Computed values

Hf1 La1 O6 Ta1 [P21/m] / r2SCAN+rVV10 / net magnetic moment 0.00 μB per atom
Fe1 Ta2 Te6 [C2/m] / r2SCAN+rVV10 / largest atomic moment 2.71 μB / magnetisation 0.00 T / size of the spin polarisation at Fermi level 0.00 % / lead of parallel spins over the best other order -43 meV per magnetic atom
Fe3 Nb5 [I4/mcm] / r²SCAN / largest atomic moment 2.33 μB / magnetisation 0.12 T / size of the spin polarisation at Fermi level 18 % / lead of parallel spins over the best other order -89.9 meV per magnetic atom
La1 Sb1 Te3 [P21/m] / r2SCAN+rVV10 / formation energy -0.99 eV per atom